Simulation summary

## V2CSi (space group R-3m)
LDA (VWN) results
density of states within about 0.4 eV of the Fermi level: 0.915 states/eV per atom

## alpha-chromium, neutral H interstitial (H_i), 32-atom simulation cell
TPSS results
density of states within about 0.4 eV of the Fermi level: 0.786 states/eV per atom

## WSnS2Se2 (space group P3m1)
optB88-vdW results
density of states within about 0.4 eV of the Fermi level: 0.247 states/eV per atom

## B2 LaZn
DFT (PBE) results
density of states within about 0.4 eV of the Fermi level: 0.996 states/eV per atom

## RuIr3O8 (space group Cmmm)
RPBE results
density of states within about 0.4 eV of the Fermi level: 0.489 states/eV per atom

## Ga4Al2N5P (space group P3m1), neutral Ga vacancy (VGa) (site 2 of 4), 36-atom simulation cell
DFT (LDA) results
density of states within about 0.4 eV of the Fermi level: 0.166 states/eV per atom

## CoNiSi4 (space group P4/mmm), under -1% of biaxial strain in the (001) plane
DFT (PBE) results
density of states within about 0.4 eV of the Fermi level: 0.185 states/eV per atom

## W2Mo2Ge3Si5 (space group Pm), neutral Mo vacancy (VMo) (next to 5 Ge and 5 Si), 24-atom simulation cell
DFT (r2SCAN) results
density of states within about 0.4 eV of the Fermi level: 0.143 states/eV per atom

## Ge3C (space group R3m), Al incorporated on the Ge sublattice (AlGe) (next to 3 C), 1 of 21 replaced
DFT (PBE) results
density of states within about 0.4 eV of the Fermi level: 0.129 states/eV per atom

## PbSi2Ge3 (space group Cm)
DFT (PBE) results
density of states within about 0.4 eV of the Fermi level: 0.111 states/eV per atom

## Nb2WMoSe8 (space group Pmm2), Cl incorporated on the Se sublattice (ClSe) (site 2 of 4), 1 of 16 replaced
DFT (LDA) results
density of states within about 0.4 eV of the Fermi level: 0.316 states/eV per atom

## PdAu (space group R-3m), +1% in-plane biaxial strain, (0001)-oriented (pseudocubic {111})
DFT (LDA) results
remark: doubtful
density of states within about 0.4 eV of the Fermi level: 0.687 states/eV per atom

## Pt4GeSi (space group C2/m), In substituting for Si, 1 in 4
revPBE results
density of states within about 0.4 eV of the Fermi level: 0.295 states/eV per atom

## TiPtSi2 (space group Pmn21), Ge substituting for Si (site 1 of 2), 25% Ge
revPBE results
density of states within about 0.4 eV of the Fermi level: 0.436 states/eV per atom

## CuZnSe2 (space group R3m), P incorporated on the Se sublattice (PSe) (next to 3 Cu and 1 Zn), 7.14% P substitution
optB88-vdW results
density of states within about 0.4 eV of the Fermi level: 0.522 states/eV per atom

## PdSn4 (space group Ccce)
DFT (PBEsol) results
density of states within about 0.4 eV of the Fermi level: 0.379 states/eV per atom